Simulation summary

formula, case, functional, top of the slab's occupied states referenced to vacuum before the step [eV], lowest unoccupied orbital energy of the unreacted slab on the vacuum scale [eV], change in the slab's outward dipole per supercell on going from the initial surface to the saddle point [e Å]
"hydroxylated α-cristobalite SiO₂(101) (single silanols, 4.9 OH/nm²)", "reaction O-H* + SiHMe(OEt)2 → O-SiHMe(OEt)* + EtOH (first ligand exchange), 1.63 nm² surface cell", r²SCAN+rVV10, -8.31, -1.60, 0.47